DFT results

| crystal | system | theory | remark | result |
|---|---|---|---|---|
| amorphous oxide of Ga and Zn in the atomic ratio 1:1 | Ga atom (bonded to 4 O; 3.64 Å from the defect) at interstitial H (charge -1; as H on metal; nearest metals Zn at 1.6 Å, Zn at 1.7 Å, Ga at 2.8 Å, Ga at 3.3 Å and Zn at 3.4 Å) | r²SCAN | such values missed their lab check; a learned potential made the glass; usually not the lowest form at this charge; includes a lasting rearrangement of the glass; the sign means little, as η is near 1 | gallium-71 quadrupolar coupling C_Q -12.7 MHz; quadrupolar asymmetry 0.99 |
| amorphous oxide of Ga and Zn in the atomic ratio 2:1 | Ga atom (bonded to 4 O; 3.71 Å from the defect) at interstitial H (charge -1; as H on metal; nearest metals Ga at 1.6 Å, Zn at 2.1 Å, Zn at 2.8 Å, Ga at 2.9 Å and Zn at 3.5 Å) | r²SCAN | such values missed their lab check; a learned potential made the glass; usually not the lowest form at this charge; includes a lasting rearrangement of the glass | gallium-71 quadrupolar coupling C_Q 19.5 MHz; quadrupolar asymmetry 0.67 |
| Ga2O3 in the amorphous phase | Ga atom (bonded to 5 O; to 6 O without the defect; 2.29 Å from the defect) at an O vacancy with one H 2.6 Å away (charge -1; as H on metal; the missing O was bonded to 4 Ga; the metals nearest to the vacant site are Ga at 1.5 Å, Ga at 1.8 Å, Ga at 2.3 Å, Ga at 2.3 Å and Ga at 3.3 Å) | HSE06 on r2SCAN geometries | such values missed their lab check; a learned potential made the glass; metals trap two of the electrons | gallium-71 quadrupolar coupling C_Q -19.1 MHz |
| amorphous indium gallium zinc oxide with an atomic ratio of In:Ga:Zn = 1:2:1 | Ga atom (bonded to 4 O; 3.88 Å from the defect) at interstitial H (charge -1; as H on metal; nearest metals In at 1.7 Å, Ga at 2.5 Å, Ga at 3.1 Å, Ga at 3.1 Å and In at 3.2 Å) | r²SCAN | such values missed their lab check; a learned potential made the glass; usually not the lowest form at this charge | gallium-71 quadrupolar coupling C_Q 10.0 MHz; quadrupolar asymmetry 0.22 |
| amorphous indium gallium zinc oxide with an atomic ratio of In:Ga:Zn = 1:4:1 | Ga atom (neighbours O at 1.89, 1.93, 2.02 and 2.05 Å; H at 1.56 Å; nearest metal Ga at 3.01 Å; 1.56 Å from the defect) at interstitial H (charge -1; as H on metal; nearest metals Ga at 1.6 Å, Zn at 2.7 Å, Ga at 3.1 Å, Ga at 3.2 Å and Zn at 3.3 Å) | r²SCAN | such values missed their lab check; a learned potential made the glass; usually not the lowest form at this charge | gallium-71 quadrupolar coupling C_Q -31.6 MHz; quadrupolar asymmetry 0.17 |
| amorphous Ga-Zn oxide (Ga:Zn = 5:1) | Ga atom (bonded to 5 O; to 4 O without the defect; 3.37 Å from the defect) at interstitial H (charge -1; as a hydroxyl; nearest metals Ga at 2.5 Å, Ga at 2.5 Å, Ga at 2.5 Å, Zn at 2.6 Å and Ga at 3.2 Å) | LAK on r2SCAN geometries | such values missed their lab check; a learned potential made the glass; metals trap two of the electrons | gallium-71 quadrupolar coupling C_Q -21.1 MHz |
| amorphous oxide of Ga and Zn in the atomic ratio 1:2 | Ga atom (bonded to 5 O at 1.86 to 2.03 Å), pristine structure from quench run 4 | r²SCAN | such values missed their lab check; a learned potential made the glass | gallium-71 quadrupolar coupling C_Q -13.0 MHz; quadrupolar asymmetry 0.14 |
| amorphous oxide of In and Ga in the atomic ratio 1:1 | Ga atom (bonded to 4 O; to 5 O without the defect; 3.67 Å from the defect) at an O vacancy holding one H (charge +1; as H on metal; the missing O was bonded to 3 In and 1 Ga; nearest metals In at 2.5 Å, In at 2.5 Å, In at 2.7 Å, Ga at 2.7 Å and In at 3.0 Å) | HSE06 on r2SCAN geometries | such values missed their lab check; a learned potential made the glass; includes a lasting rearrangement of the glass; the sign means little, as η is near 1 | gallium-71 quadrupolar coupling C_Q -16.8 MHz |
| amorphous oxide of In and Ga in the atomic ratio 1:2 | Ga atom (bonded to 5 O; 3.12 Å from the defect) at interstitial H (charge -1; as H on metal; nearest metals Ga at 1.6 Å, In at 2.1 Å, Ga at 2.8 Å, Ga at 2.8 Å and Ga at 2.8 Å) | HSE06 on r2SCAN geometries | such values missed their lab check; a learned potential made the glass; usually not the lowest form at this charge | gallium-71 quadrupolar coupling C_Q 11.1 MHz |
| amorphous In-Ga oxide (In:Ga = 1:5) | Ga atom (bonded to 4 O; 2.66 Å from the defect) at an O vacancy holding two H (charge +2; as one H on metal and a hydroxyl; the missing O was bonded to 3 Ga; nearest metals Ga at 1.9 Å, Ga at 1.9 Å, Ga at 3.1 Å, Ga at 3.8 Å and Ga at 3.9 Å) | HSE06 on r2SCAN geometries | such values missed their lab check; a learned potential made the glass | gallium-71 quadrupolar coupling C_Q 16.9 MHz |
| amorphous indium gallium zinc oxide with an atomic ratio of In:Ga:Zn = 2:3:1 | Ga atom (bonded to 4 O; to 5 O without the defect; 3.66 Å from the defect) at interstitial H (charge +1; as a hydroxyl; nearest metals Ga at 2.3 Å, In at 2.6 Å, In at 2.7 Å, In at 2.9 Å and In at 2.9 Å) | HSE06 on r2SCAN geometries | such values missed their lab check; a learned potential made the glass | gallium-71 quadrupolar coupling C_Q 20.5 MHz |
| amorphous indium gallium zinc oxide with an atomic ratio of In:Ga:Zn = 1:3:2 | Ga atom (bonded to 5 O; 2.89 Å from the defect) at interstitial H (charge +1; as a hydroxyl; nearest metals Zn at 2.2 Å, Zn at 2.4 Å, In at 2.6 Å, Zn at 2.6 Å and Ga at 2.9 Å) | r²SCAN | such values missed their lab check; a learned potential made the glass | gallium-71 quadrupolar coupling C_Q 31.8 MHz; quadrupolar asymmetry 0.40 |
| amorphous In-Ga oxide (In:Ga = 2:1) | Ga atom (bonded to 6 O; to 5 O without the defect; 2.60 Å from the defect) at an O vacancy (charge +2; the missing O was bonded to 2 In and 2 Ga; nearest metals In at 1.8 Å, Ga at 2.1 Å, In at 2.2 Å, Ga at 2.6 Å and Ga at 3.4 Å) | LAK on r2SCAN geometries | such values missed their lab check; a learned potential made the glass; includes a lasting rearrangement of the glass | gallium-71 quadrupolar coupling C_Q -18.4 MHz |
| InGaZnO4 quenched into the amorphous state at 3 K ps⁻¹ | Ga atom (neighbours O at 1.84, 1.87 and 1.89 Å; H at 1.52 Å; nearest metal Zn at 2.97 Å; 1.52 Å from the defect) at an O vacancy with one H 3.7 Å away (charge -1; as H on metal; the missing O was bonded to 1 In, 1 Ga and 2 Zn; the metals nearest to the vacant site are Ga at 1.2 Å, Ga at 1.7 Å, Ga at 2.8 Å, Zn at 3.0 Å and In at 3.3 Å) | LAK on r2SCAN geometries | such values missed their lab check; a learned potential made the glass; it may ionize in a larger cell; metals trap two of the electrons, and in HSE06 such forms are almost never as stable as charge +1 | gallium-71 quadrupolar coupling C_Q -28.2 MHz; quadrupolar asymmetry 0.85 |
| amorphous indium gallium zinc oxide with an atomic ratio of In:Ga:Zn = 3:1:1 | Ga atom (bonded to 4 O at 1.82 to 1.89 Å), pristine structure from quench run 7 | HSE06 on r2SCAN geometries | such values missed their lab check; a learned potential made the glass; the sign means little, as η is near 1 | gallium-71 quadrupolar coupling C_Q -14.4 MHz |
| amorphous In-Ga-Zn oxide (In:Ga:Zn = 3:2:1) | Ga atom (bonded to 4 O at 1.82 to 1.83 Å), defect-free, quenched sample 5 | r²SCAN | such values missed their lab check; a learned potential made the glass | gallium-71 quadrupolar coupling C_Q 7.9 MHz; quadrupolar asymmetry 0.07 |